a learned potential run on triclinic CuLi3O4Tm (space group P-1, triclinic) finished: energy difference E_alt − E_crystal for the most stable alternative structure found by a search (both relaxed solely with a machine-learning potential) = -49 meV atom⁻¹